Simulation summary

We ran r²SCAN+rVV10 on a free-standing (011) film of 8 cation layers cut from monoclinic (P21/c) HfO2 (with 1 × (3 O replaced by 2 N) on each face per 37 Å² cell) (remark: not checked against measurements) and found that its magnitude of the shear surface stress along the cell's 5.09 Å edge is 1.57 N/m.